* tetragonal O4 Sn1 Ti1 in I41md: r2SCAN+D3(BJ)-ATM (remark: without LO-TO splitting) ω_max(Γ) 787 1/cm